We ran MS-PBEl on Zr6CrAs2 in P-62m and found that its formation energy is -0.6 eV/atom.

We ran rev-vdW-DF2 on Mn2Fe5Ni3 in P2/m (remark: doubtful) and found that its magnetization M is 0.9 μB per atom.